A neutral Ta-on-W antisite (Ta_W) in TaWS2Se2 (space group P3m1) (24-atom supercell) was studied in r²SCAN+D3(BJ) (remark: doubtful), where its density of states within about 0.4 eV of the Fermi level equals 0.441 states/eV per atom.